Relaxed structures from a DFT study of Cu on Zn's site at the Se core of the 30° Shockley partial in ZnSe (F-43m)

They can include metastable forms and reference structures, such as a clean host or a free molecule. Learned potentials proposed many of the starting structures, and made any amorphous part.

The host after the guest has left (288 Se and 288 Zn atoms), relaxed in r2SCAN:
576
Lattice="21.4935 -19.6491 0.9503 20.2659 19.6491 -1.1305 0 0 16.0278" pbc="T T T"
Zn 27.242 10.259 -0.556
Se 11.011 9.389 -0.5
Se 27.233 12.68 -0.534
Zn 24.966 6.976 -0.42
Se 17.995 9.395 -0.37
Se 24.943 9.41 -0.45
Zn 13.333 10.195 -0.417
Zn 20.31 10.217 -0.381
Se 13.349 12.669 -0.425
Se 20.306 12.665 -0.368
Zn 15.681 13.472 -0.364
Zn 22.625 13.501 -0.416
Se 22.641 15.94 -0.351
Zn 15.779 3.671 -0.255
Zn 22.737 3.687 -0.257
Se 15.713 6.13 -0.346
Se 22.676 6.131 -0.346
Zn 18.023 6.94 -0.329
Zn 18.063 16.767 -0.287
Se 20.452 2.854 -0.222
Se 25.245 -0.431 -0.058
Zn 13.671 0.404 -0.077
Zn 20.604 0.406 -0.074
Zn 27.487 0.462 -0.087
Se 11.41 -0.424 0.014
Se 23.115 -3.693 0.105
Zn 18.439 -2.861 0.075
Zn 25.423 -2.891 0.136
Se 30.194 -3.63 0.243
Zn 11.5 -2.863 0.181
Se 27.862 -6.96 0.278
Zn 30.179 -6.135 0.347
Zn 9.28 -6.156 0.397
Se 9.248 -3.749 0.383
Zn 32.545 -2.911 0.574
Se 37.216 -3.712 0.652
Zn 4.698 -2.846 0.709
Se 32.758 -0.413 0.841
Se 39.667 -0.42 0.789
Zn 37.398 0.426 0.843
Se 4.762 -0.422 0.919
Zn 2.523 0.412 0.908
Se 37.586 2.875 1.05
Zn 33.086 3.8 1.186
Se 33.072 6.215 1.239
Zn 5.177 3.6 1.306
Zn 30.734 0.671 1.4
Se 30.757 3.036 1.443
Zn 28.419 7.031 1.439
Se 28.413 9.45 1.434
Zn 7.528 6.882 1.485
Zn 26.078 13.508 1.488
Se 9.957 2.803 1.61
Se 12.209 6.118 1.593
Se 26.141 6.156 1.579
Zn 14.524 6.928 1.646
Se 14.507 9.394 1.594
Se 21.471 9.396 1.62
Zn 16.828 10.204 1.631
Zn 23.778 10.231 1.561
Se 16.835 12.664 1.638
Se 23.767 12.666 1.577
Zn 19.16 13.486 1.642
Zn 12.254 3.645 1.687
Zn 26.167 3.724 1.662
Se 19.202 6.128 1.681
Zn 21.503 6.952 1.656
Se 19.191 15.94 1.707
Zn 21.524 16.781 1.667
Se 8.001 -0.554 1.83
Se 16.976 2.863 1.765
Se 23.907 2.852 1.755
Zn 19.272 3.677 1.77
Se 14.858 -0.407 1.943
Se 21.782 -0.425 1.945
Se 28.705 -0.411 1.943
Zn 17.139 0.413 1.925
Zn 24.062 0.409 1.927
Zn 10.18 0.343 2.024
Se 24.281 -16.781 2.14
Zn 19.656 -15.943 2.139
Se 19.62 -3.68 2.089
Zn 14.965 -2.853 2.103
Zn 21.924 -2.878 2.092
Se 19.71 -13.489 2.21
Zn 22.043 -12.683 2.218
Se 22.048 -10.222 2.227
Zn 17.416 -9.382 2.233
Se 24.356 -6.965 2.214
Se 17.377 -6.936 2.198
Zn 19.687 -6.132 2.177
Se 12.683 -3.683 2.189
Se 26.634 -3.686 2.163
Zn 28.954 -2.9 2.204
Se 26.687 -13.558 2.305
Zn 15.127 -12.626 2.271
Se 15.101 -10.192 2.289
Zn 24.377 -9.435 2.269
Zn 26.674 -6.165 2.266
Zn 12.732 -6.117 2.272
Se 29.025 -10.275 2.369
Zn 10.463 -9.393 2.412
Zn 31.337 -9.443 2.439
Se 10.443 -6.973 2.394
Se 31.347 -6.952 2.37
Zn 8.108 -2.853 2.425
Zn 33.682 -6.175 2.523
Se 33.722 -3.693 2.579
Se 5.806 -3.724 2.69
Zn 36.077 -2.895 2.659
Se 36.22 -0.427 2.833
Zn 40.837 0.423 2.804
Se 1.342 -0.413 2.907
Zn 33.981 0.47 2.866
Zn 6.15 0.304 3.063
Zn 36.483 3.728 3.064
Se 34.154 2.895 3.169
Se 6.354 2.795 3.326
Zn 31.917 7.028 3.258
Se 29.598 6.234 3.429
Zn 29.558 3.829 3.463
Se 8.698 6.06 3.509
Se 11.011 9.389 3.507
Zn 27.242 10.259 3.451
Se 27.233 12.68 3.473
Zn 8.713 3.554 3.564
Zn 11.009 6.903 3.58
Zn 24.967 6.976 3.587
Se 17.995 9.395 3.637
Se 24.943 9.41 3.557
Zn 13.333 10.195 3.59
Zn 20.31 10.217 3.626
Se 13.349 12.669 3.582
Se 20.306 12.665 3.639
Zn 15.681 13.472 3.643
Zn 22.625 13.501 3.591
Se 13.477 2.859 3.716
Se 27.34 2.886 3.671
Se 15.713 6.13 3.661
Se 22.676 6.131 3.661
Zn 18.023 6.94 3.678
Se 22.641 15.94 3.656
Zn 18.063 16.767 3.72
Se 20.452 2.854 3.785
Zn 15.779 3.671 3.752
Zn 22.737 3.687 3.75
Se 18.316 -0.411 3.942
Se 25.245 -0.431 3.949
Zn 13.671 0.405 3.93
Zn 20.604 0.406 3.933
Zn 27.487 0.462 3.92
Se 11.411 -0.424 4.021
Se 20.784 -16.772 4.136
Zn 23.138 -15.963 4.143
Se 16.143 -3.673 4.113
Se 23.115 -3.693 4.112
Zn 18.439 -2.861 4.082
Zn 25.423 -2.891 4.143
Se 23.189 -13.499 4.221
Zn 18.575 -12.66 4.219
Se 18.568 -10.21 4.235
Zn 20.889 -9.405 4.227
Se 20.859 -6.949 4.187
Zn 23.176 -6.156 4.206
Zn 16.206 -6.118 4.2
Zn 11.5 -2.863 4.188
Se 16.25 -13.478 4.265
Zn 25.536 -12.731 4.299
Se 25.541 -10.251 4.282
Zn 13.94 -9.372 4.299
Se 27.862 -6.96 4.285
Se 13.904 -6.937 4.271
Se 30.194 -3.63 4.25
Se 11.631 -10.199 4.403
Zn 27.865 -9.448 4.358
Zn 9.28 -6.155 4.404
Zn 30.179 -6.135 4.354
Se 9.248 -3.748 4.39
Zn 32.545 -2.911 4.581
Se 37.216 -3.712 4.659
Zn 4.699 -2.846 4.716
Se 32.758 -0.413 4.848
Se 39.667 -0.42 4.796
Zn 37.398 0.426 4.85
Se 4.762 -0.422 4.927
Zn 2.522 0.413 4.915
Se 37.586 2.875 5.057
Zn 33.086 3.8 5.193
Se 33.072 6.215 5.246
Zn 5.177 3.6 5.313
Zn 30.734 0.671 5.407
Zn 28.419 7.031 5.446
Se 28.413 9.451 5.441
Se 30.757 3.036 5.45
Zn 7.528 6.882 5.492
Zn 26.078 13.508 5.495
Se 9.957 2.803 5.617
Se 12.209 6.118 5.6
Se 26.141 6.156 5.586
Se 14.507 9.395 5.601
Se 21.471 9.397 5.627
Zn 16.828 10.204 5.638
Zn 23.778 10.231 5.568
Se 16.835 12.664 5.645
Se 23.767 12.666 5.584
Zn 19.16 13.486 5.649
Zn 12.254 3.645 5.694
Zn 26.167 3.724 5.669
Se 19.202 6.128 5.688
Zn 14.524 6.928 5.653
Zn 21.503 6.952 5.663
Se 19.192 15.94 5.714
Zn 21.524 16.781 5.674
Se 8.002 -0.554 5.837
Se 16.976 2.863 5.772
Se 23.907 2.852 5.762
Zn 19.272 3.677 5.776
Se 28.705 -0.411 5.95
Zn 17.139 0.413 5.932
Zn 24.062 0.409 5.934
Se 14.858 -0.407 5.95
Se 21.782 -0.425 5.952
Zn 10.181 0.343 6.031
Se 24.281 -16.781 6.146
Zn 19.656 -15.943 6.146
Se 19.62 -3.68 6.096
Zn 14.965 -2.853 6.11
Zn 21.924 -2.878 6.099
Se 19.71 -13.489 6.217
Zn 22.043 -12.683 6.225
Se 22.048 -10.222 6.234
Zn 17.416 -9.382 6.24
Se 24.356 -6.965 6.221
Se 17.377 -6.936 6.205
Zn 19.687 -6.132 6.184
Se 12.683 -3.683 6.195
Se 26.634 -3.686 6.17
Zn 28.954 -2.9 6.211
Se 26.687 -13.558 6.312
Zn 15.127 -12.626 6.278
Se 15.101 -10.192 6.296
Zn 24.377 -9.435 6.276
Zn 26.674 -6.165 6.273
Zn 12.732 -6.117 6.279
Se 29.025 -10.275 6.376
Zn 10.463 -9.393 6.419
Zn 31.337 -9.443 6.446
Se 10.443 -6.973 6.401
Se 31.347 -6.952 6.377
Zn 8.108 -2.853 6.432
Zn 33.682 -6.175 6.53
Se 33.722 -3.693 6.586
Se 5.805 -3.724 6.697
Zn 36.077 -2.895 6.666
Se 36.22 -0.427 6.84
Zn 40.837 0.424 6.811
Se 1.342 -0.413 6.914
Zn 33.981 0.47 6.873
Zn 6.151 0.304 7.07
Zn 36.483 3.728 7.071
Se 34.154 2.895 7.176
Se 6.354 2.794 7.333
Zn 31.917 7.028 7.265
Se 29.598 6.234 7.436
Zn 29.558 3.829 7.47
Se 8.698 6.06 7.516
Se 11.011 9.389 7.514
Zn 27.242 10.259 7.458
Se 27.233 12.68 7.48
Zn 8.713 3.554 7.572
Zn 11.009 6.903 7.587
Zn 24.967 6.976 7.594
Se 17.995 9.395 7.644
Se 24.943 9.41 7.564
Zn 13.333 10.195 7.597
Zn 20.31 10.217 7.633
Se 13.349 12.669 7.589
Se 20.306 12.665 7.646
Zn 15.681 13.472 7.65
Zn 22.625 13.501 7.598
Se 13.477 2.859 7.723
Se 27.34 2.886 7.678
Se 15.713 6.13 7.668
Se 22.676 6.131 7.668
Zn 18.023 6.94 7.685
Se 22.641 15.94 7.663
Zn 18.063 16.767 7.727
Se 20.452 2.854 7.791
Zn 15.779 3.671 7.759
Zn 22.737 3.687 7.757
Se 18.316 -0.411 7.949
Zn 13.671 0.405 7.937
Zn 20.604 0.406 7.94
Zn 27.487 0.462 7.927
Se 11.411 -0.424 8.028
Se 25.245 -0.431 7.956
Se 20.784 -16.772 8.143
Se 16.143 -3.673 8.12
Se 23.115 -3.693 8.119
Zn 18.439 -2.861 8.089
Zn 23.138 -15.963 8.15
Se 23.189 -13.499 8.228
Zn 18.575 -12.66 8.226
Se 18.568 -10.21 8.242
Zn 20.889 -9.405 8.234
Se 20.859 -6.949 8.194
Zn 23.176 -6.156 8.213
Zn 16.206 -6.118 8.207
Zn 11.5 -2.863 8.195
Zn 25.423 -2.891 8.15
Se 16.25 -13.478 8.272
Zn 25.536 -12.731 8.306
Se 25.541 -10.251 8.289
Zn 13.94 -9.372 8.306
Se 27.862 -6.96 8.292
Se 13.904 -6.937 8.278
Se 30.194 -3.63 8.257
Se 11.631 -10.199 8.41
Zn 27.865 -9.448 8.365
Zn 9.28 -6.155 8.411
Zn 30.179 -6.135 8.361
Se 9.248 -3.748 8.396
Zn 32.545 -2.911 8.588
Se 37.216 -3.712 8.666
Zn 4.698 -2.846 8.723
Se 39.667 -0.42 8.803
Se 4.762 -0.422 8.933
Se 32.758 -0.413 8.855
Zn 2.522 0.413 8.922
Zn 37.398 0.426 8.857
Se 37.586 2.875 9.064
Zn 33.086 3.8 9.2
Zn 5.178 3.6 9.32
Se 33.072 6.215 9.253
Zn 30.734 0.671 9.414
Se 28.413 9.451 9.448
Se 30.757 3.036 9.457
Zn 7.528 6.882 9.499
Zn 28.419 7.031 9.453
Zn 26.078 13.508 9.502
Se 9.957 2.803 9.624
Se 12.209 6.118 9.607
Se 26.141 6.156 9.593
Se 14.507 9.395 9.608
Se 21.471 9.397 9.634
Zn 16.828 10.204 9.645
Zn 23.778 10.231 9.575
Se 23.767 12.666 9.591
Zn 12.255 3.645 9.701
Zn 26.167 3.724 9.676
Se 19.202 6.128 9.695
Zn 14.524 6.928 9.66
Zn 21.503 6.952 9.67
Se 16.835 12.664 9.652
Zn 19.16 13.486 9.656
Se 19.192 15.94 9.721
Zn 21.524 16.781 9.681
Se 8.002 -0.553 9.845
Se 16.976 2.863 9.779
Se 23.907 2.852 9.769
Zn 19.272 3.677 9.783
Zn 17.139 0.413 9.939
Zn 24.062 0.409 9.941
Se 14.858 -0.407 9.957
Se 21.782 -0.425 9.959
Se 28.705 -0.411 9.957
Zn 10.181 0.344 10.037
Se 19.62 -3.68 10.103
Zn 14.965 -2.853 10.117
Zn 21.924 -2.878 10.106
Se 24.281 -16.78 10.153
Zn 19.656 -15.943 10.153
Se 19.71 -13.489 10.224
Zn 22.043 -12.683 10.232
Se 22.048 -10.222 10.241
Zn 17.416 -9.382 10.247
Se 24.356 -6.965 10.228
Se 17.377 -6.936 10.212
Zn 19.687 -6.132 10.191
Se 12.683 -3.683 10.202
Se 26.634 -3.686 10.177
Zn 28.954 -2.9 10.218
Se 26.687 -13.558 10.318
Zn 15.127 -12.626 10.285
Se 15.101 -10.192 10.303
Zn 24.377 -9.435 10.283
Zn 26.674 -6.165 10.28
Zn 12.732 -6.117 10.286
Se 29.025 -10.275 10.383
Zn 10.463 -9.393 10.425
Se 10.443 -6.973 10.407
Se 31.347 -6.952 10.384
Zn 8.108 -2.852 10.439
Zn 31.337 -9.443 10.453
Zn 33.682 -6.175 10.537
Se 33.722 -3.693 10.593
Se 5.806 -3.724 10.704
Zn 36.077 -2.895 10.673
Se 36.22 -0.427 10.847
Zn 40.837 0.424 10.818
Se 1.342 -0.413 10.921
Zn 33.981 0.47 10.88
Zn 6.149 0.304 11.075
Zn 36.483 3.728 11.078
Se 34.154 2.895 11.183
Se 6.354 2.794 11.34
Zn 31.917 7.028 11.272
Se 29.598 6.234 11.443
Zn 29.558 3.829 11.477
Se 8.698 6.06 11.523
Se 11.011 9.389 11.521
Zn 27.242 10.259 11.464
Se 27.233 12.68 11.487
Zn 8.713 3.554 11.578
Zn 11.01 6.903 11.594
Zn 24.967 6.976 11.601
Se 24.943 9.41 11.571
Zn 13.333 10.195 11.604
Zn 20.31 10.217 11.64
Se 13.349 12.669 11.595
Zn 22.625 13.501 11.605
Se 13.477 2.858 11.73
Se 27.34 2.886 11.685
Se 15.713 6.13 11.675
Se 22.676 6.131 11.675
Zn 18.023 6.94 11.692
Se 17.995 9.395 11.651
Se 20.306 12.665 11.653
Zn 15.681 13.472 11.656
Se 22.641 15.94 11.67
Zn 18.063 16.767 11.734
Se 20.452 2.854 11.798
Zn 15.779 3.671 11.766
Zn 22.737 3.687 11.764
Zn 13.671 0.404 11.944
Zn 20.604 0.406 11.947
Zn 27.487 0.462 11.934
Se 11.41 -0.424 12.035
Se 18.316 -0.411 11.956
Se 25.245 -0.431 11.963
Se 20.784 -16.772 12.15
Se 16.143 -3.673 12.127
Se 23.115 -3.693 12.125
Zn 18.439 -2.861 12.096
Zn 23.138 -15.963 12.157
Se 23.189 -13.499 12.235
Zn 18.575 -12.66 12.233
Se 18.568 -10.21 12.249
Zn 20.889 -9.405 12.241
Se 20.859 -6.949 12.201
Zn 23.176 -6.156 12.22
Zn 16.206 -6.118 12.214
Zn 11.5 -2.863 12.202
Zn 25.423 -2.891 12.157
Se 16.25 -13.478 12.279
Zn 25.536 -12.731 12.313
Se 25.541 -10.251 12.296
Zn 13.94 -9.372 12.313
Se 27.862 -6.96 12.299
Se 13.904 -6.937 12.285
Se 30.194 -3.63 12.264
Se 11.631 -10.199 12.417
Zn 27.865 -9.448 12.372
Zn 9.28 -6.155 12.418
Zn 30.179 -6.135 12.368
Se 9.248 -3.748 12.403
Zn 32.545 -2.911 12.595
Se 37.216 -3.712 12.673
Zn 4.698 -2.846 12.73
Se 39.667 -0.42 12.81
Se 4.761 -0.422 12.94
Se 32.758 -0.413 12.862
Zn 2.522 0.413 12.929
Zn 37.398 0.426 12.864
Se 37.586 2.875 13.071
Zn 33.086 3.8 13.207
Zn 5.177 3.601 13.327
Se 33.072 6.215 13.26
Zn 30.734 0.671 13.421
Se 30.757 3.036 13.464
Zn 7.528 6.882 13.506
Zn 28.419 7.031 13.46
Se 28.413 9.45 13.455
Zn 26.078 13.508 13.509
Se 9.957 2.803 13.631
Se 12.209 6.118 13.614
Se 26.141 6.156 13.6
Se 14.507 9.395 13.615
Se 21.471 9.396 13.641
Zn 23.778 10.231 13.582
Se 23.767 12.666 13.598
Zn 12.254 3.645 13.708
Zn 26.167 3.724 13.683
Se 19.202 6.128 13.702
Zn 14.524 6.928 13.667
Zn 21.503 6.952 13.677
Zn 16.828 10.204 13.651
Se 16.835 12.664 13.659
Zn 19.16 13.486 13.663
Se 19.191 15.94 13.728
Zn 21.524 16.781 13.688
Se 16.976 2.863 13.786
Se 23.907 2.852 13.776
Zn 19.272 3.677 13.79
Se 8.002 -0.554 13.852
Zn 17.139 0.413 13.946
Zn 24.062 0.409 13.948
Se 14.858 -0.407 13.964
Se 21.782 -0.425 13.966
Se 28.705 -0.411 13.964
Zn 10.18 0.344 14.044
Se 19.62 -3.68 14.11
Zn 14.965 -2.853 14.124
Zn 21.924 -2.878 14.113
Se 24.281 -16.781 14.16
Zn 19.656 -15.943 14.16
Se 19.71 -13.489 14.231
Zn 22.043 -12.683 14.239
Se 22.048 -10.222 14.248
Se 24.356 -6.965 14.235
Se 17.377 -6.936 14.219
Zn 19.687 -6.132 14.198
Se 12.683 -3.683 14.209
Se 26.634 -3.686 14.184
Zn 28.954 -2.9 14.225
Se 26.687 -13.558 14.325
Zn 15.127 -12.626 14.292
Se 15.101 -10.192 14.31
Zn 17.416 -9.381 14.254
Zn 24.377 -9.435 14.29
Zn 26.674 -6.165 14.287
Zn 12.732 -6.116 14.292
Se 29.025 -10.275 14.39
Zn 10.463 -9.393 14.432
Se 10.443 -6.973 14.414
Se 31.347 -6.952 14.391
Zn 8.108 -2.853 14.446
Zn 31.337 -9.443 14.46
Zn 33.682 -6.175 14.544
Se 33.722 -3.693 14.6
Se 5.806 -3.724 14.712
Zn 36.077 -2.895 14.68
Zn 40.837 0.423 14.825
Se 1.342 -0.413 14.928
Se 36.22 -0.427 14.854
Zn 33.981 0.47 14.887
Zn 6.148 0.305 15.082
Zn 36.483 3.728 15.085
Se 34.154 2.895 15.19
Se 6.354 2.795 15.347
Zn 31.917 7.028 15.279
Se 29.598 6.234 15.45
Zn 29.558 3.828 15.484
Se 8.698 6.06 15.53
Zn 8.713 3.554 15.585
Zn 11.01 6.903 15.601
Se 13.477 2.858 15.736
Se 27.34 2.886 15.692
Se 18.316 -0.411 15.963
Se 16.143 -3.673 16.134
Se 20.784 -16.772 16.157
Zn 23.138 -15.963 16.164
Se 23.189 -13.499 16.242
Zn 18.575 -12.66 16.24
Zn 20.889 -9.405 16.248
Se 20.859 -6.949 16.208
Zn 23.176 -6.156 16.227
Zn 16.206 -6.118 16.221
Se 16.25 -13.478 16.286
Zn 25.536 -12.731 16.32
Se 25.541 -10.251 16.303
Se 18.568 -10.21 16.256
Zn 13.94 -9.372 16.32
Se 13.904 -6.937 16.292
Se 11.631 -10.199 16.424
Zn 27.865 -9.448 16.379
